First-principles data

Formula	Method	Distance to the nearest Al atom (at its lowest site) [Å]	Height above the clean surface's outermost atom (at its lowest site) [Å]	Magnitude of its Hirshfeld spin moment (at its lowest site) [μB]	Energy in the hcp hollow less that in the fcc hollow [eV]
O monomer on Al(111)	r2SCAN+rVV10	1.84	0.76	0.00	0.423